DFT results

With DFT-HSE06, we obtain for a neutral C interstitial in Sc3O [P6322] (24-atom cell) an electronic density of states near the Fermi level (within about 0.4 eV) of 0.757 states/eV per atom.

With DFT-PBEsol, we obtain for a monoclinic Cr₂Rh₃Pt₄(001) slab [#12] (22.9 Å film) (remark: not the ground state) an electronic density of states near the Fermi level (within about 0.2 eV) of 1.345 states/eV per atom, a spin polarization ratio near the Fermi energy of 16.42 % and a maximum atom-resolved spin moment of 2.042 μB.

With MACE-MPA-0 (machine-learned potential), we obtain for tetragonal Cs₂CdGeS₄ [#82] a polycrystalline shear modulus in the Voigt-Reuss-Hill approximation of 8.62 GPa, a Young's modulus E in the Hill approximation of 22.95 GPa, a C11 of 49.17 GPa, a C12 of 21.18 GPa, a C13 of 15.26 GPa and a C33 of 22.10 GPa.

With SCAN, we obtain for Hf2NbSiC4 [Pmc21] an electronic density of states near the Fermi level (within about 0.4 eV) of 0.323 states/eV per atom.

Calculations on trigonal ordered Mg₀.₂₅Cd₀.₅Hg₀.₂₅S [#156] with DFT-HSE06 yield a calculated max. energy gap near EF of 1.758 eV and a calculated highest occupied to lowest unoccupied eigenvalue gap of 1.758 eV.

With HSE12s, we obtain for Al replacing Zn (Al_Zn) (site 3 of 3) in orthorhombic Sr₄PdZn₃ [#25] (1 in 12) an electronic density of states near the Fermi level (within about 0.4 eV) of 0.606 states/eV per atom.

Calculations on La replacing Zr (La_Zr) (6-fold site) in Zr₃AlC₂ MAX phase (1 in 24) with DFT-PBEsol yield an electronic density of states near the Fermi level (within about 0.4 eV) of 0.330 states/eV per atom.

With DFT (LDA), we obtain for Sn substituting for Ga in In2GaSb3 [C2/m] (1 in 4) (remark: doubtful: it includes the strain energy of another functional's geometry) a substitution energy of -0.07 eV.